According to MS-B86bl, Ti2SiMoC4 [P3m1] has a N(E) within ~0.4 eV of EF of 0.374 states/eV per atom.

At the r2SCAN level, a neutral interstitial hydrogen atom (H_i) in Ge7Si7C2 [Cm] (supercell size: 32 atoms) (remark: doubtful: the moment doesn't fit the electron count, so bands are partly filled on this k-mesh) shows a computed occupied-unoccupied gap of 0.000 eV.